DFT results

Crystal  Space group  System  Functional  Remark  Result
Ti7VMo4Co4  Fd-3m  far pair  PBEsol  -  electronic density of states near the Fermi level (within about 0.4 eV) 0.839 states/eV per atom
MgIn2  I4/mmm  lead substituting for magnesium, 1 of 9 replaced  PBEsol  -  lattice parameter a 3.344 Å; unit-cell edge length c 12.92 Å; average distance from the dopant site to its 12 nearest neighbors 3.272 Å; volume change per atom 2.063 %
InGeS3  -  sheet  r2SCAN  -  E_vac − E_CBM 4.7 eV
LaCuIn2  -  (001) thin film, slab thickness of about 11 Å, surface indexed in the ordered cell  LDA  -  workfunction 4.2 eV
Cd4SnS3Te2  R3m  (11-20) surface, 4.1 Å film  PBEsol  -  E_vac − E_VBM 5.4 eV
TiSn3NbS10  P3m1  neutral sulfur-on-tin antisite defect (site 1 of 3), 45-atom simulation cell  HSE06+D3(BJ)  -  electronic density of states near the Fermi level (within about 0.4 eV) 0.170 states/eV per atom
(100)-oriented ordered ZnSe0.2Te0.8 surface  I-4m2  film thickness 6.4 Å  vdW-DF2  doubtful: it includes the strain energy of another functional's geometry  E_surf 0.3 J/m^2
Rb2LiAsO4  P21  Sr substituting for Rb (7-fold site), 1 in 8  HSE06  -  calculated max. energy gap near EF 2.159 eV; calculated E_LUMO − E_HOMO 1.782 eV; total magnetic moment per cell 1 μ_B; largest single-site spin moment (m_max) 0.239 μ_B
Sr2Ag4SnGe3  P-4m2  neutral Ag vacancy (site 2 of 3), 30-atom cell, from the pure elements  rev-vdW-DF2  doubtful: it includes the strain energy of another functional's geometry  ΔEf 1.0 eV
Y2Sc4O9  Cm  neutral scandium-on-yttrium antisite defect (site 2 of 2), 30-atom supercell, elemental reference states  SevenNet-0 (machine-learned potential)  -  ΔEf 0.0 eV
RbLiBr2  P4/nmm  -  PBEsol  doubtful: the cell is unstable against strain in DFT  C11 16.32 GPa; C12 33.18 GPa; C13 4.88 GPa; C33 32.34 GPa; C44 4.63 GPa
Si2Ge  P4_32_12  -  GFN1-xTB (tight binding)  -  compression modulus 60 GPa